DFT results

formula & space group & system & functional & remark & result \\
\hline
C$_{5}$FeS$_{5}$ & #15 & under 6 GPa pressure & rev-vdW-DF2 & - & harmonic mean of the directional hole effective masses 1.115 m0 \\
hcp argon & - & - & HSE06+D3 & doubtful & harmonic mean of the directional hole effective masses 3.729 m0 \\
K$_{2}$MoOCl$_{5}$ (potassium oxopentachloromolybdate(V)) & #107 & [100] axis strained uniaxially by -3% & r2SCAN & - & harmonic mean of the directional hole effective masses 2.024 m0; maximum site-projected spin moment 0.875 μB; strain energy per atom 1.968 meV per atom; stress along the uniaxial loading direction (positive for tension) -0.790 GPa \\
GaZnAgS$_{3}$ & #8 & ε$_{biax}$ = +1% in the (001) plane & mBJ & doubtful & harmonic mean of the directional hole effective masses 1.557 m0 \\
ZrPbN$_{2}$ & #166 & - & r2SCAN & - & harmonic mean of the directional hole effective masses 0.330 m0; G$_{Hill}$ 97.68 GPa; aggregate Young's modulus Y (VRH) 243.1 GPa; C$_{11}$ 313.0 GPa; C$_{12}$ 84.81 GPa \\
Kr (krypton) & #194 & - & vdW-DF3-opt2 & - & harmonic mean of the directional hole effective masses 1.953 m0; G$_{Hill}$ 2.33 GPa; aggregate Young's modulus Y (VRH) 5.89 GPa; C$_{11}$ 7.53 GPa; C$_{12}$ 3.12 GPa \\
AgCaTeI & #166 & - & r2SCAN & - & harmonic mean of the directional hole effective masses 0.562 m0 \\
alpha-stannous pyrophosphate & - & - & r2SCAN & - & harmonic mean of the directional hole effective masses 1.320 m0 \\